SrHo2S4 (Pnma, orthorhombic), at a temperature of 600 K by DFT (r2SCAN) -> median free path (heat carriers) 17 nm, median speed (heat carriers) 2.2 km/s, median lifetime (heat carriers) 5.7 ps